## cubic Pt(111)/tetragonal PdHg(111) junction
r2SCAN+rVV10 results
work of separation W_sep: 2.88 J m⁻²
shortest interatomic distance across the interface: 2.61 angstrom
Φ(Pt) − Φ(PdHg): 1.28 eV